First-principles data

[GGA-PBEsol] inverse perovskite La3NSn: electron-phonon resistivity at 300 K = 40 μΩ·cm